First-principles data

Q: What does r2SCAN+D3(BJ) give for C16H4Cl4N4 (P-1) (pressure: 1 GPa)?
A: The calculated VBM–CBM gap is 1.67 eV.

Q: What does PBEsol+U give for β-manganese(II) pyrovanadate (C2/m) (remark: without LO-TO splitting)?
A: The highest phonon wavenumber at q = 0 (without LO–TO splitting) is 820 cm⁻¹.

Q: What does v2-sregTM give for FeNiPt6 (I4/mmm)?
A: The magnetization M is 0.78 μ_B/atom.

Task: estimate the MACE-MPA-0 (machine-learned potential) result for Co4As4Te3Se (R3).
Answer: stiffness matrix element C44 77.96 GPa, VRH Poisson's ratio 0.238, longitudinal sound velocity v_l (polycrystalline) 5.193 km/s, polycrystalline shear wave velocity 3.046 km/s and Debye temperature from elastic constants 384.0 K

Task: estimate the PBEsol result for MoSiGe (P3212) (-1.5% biaxial strain in the (11-20) plane).
Answer: E(ε) − E(0) 9.682 meV per atom and mean in-plane stress (negative in compression) -7.466 GPa

Q: What does r2SCAN give for LiAgSn2Te2F2 (P-4m2)?
A: The calculated minimum direct band gap is 1.546 eV.

Task: estimate the PBEsol result for IrN2 (P21/c) (-1.5% biaxial strain in the (100) plane).
Answer: V/N 8.9 Å3/atom

Task: estimate the optPBE-vdW result for ScMnGe (Pnma) (remark: not the ground state).
Answer: electronic density of states near the Fermi level (within about 0.4 eV) 0.953 states/eV per atom, spin polarization near the Fermi level -20.66 %, highest spin magnetic moment among all atomic sites 2.473 μ_B and relative energy E_rel (reference: P-62m structure) 30.51 meV per atom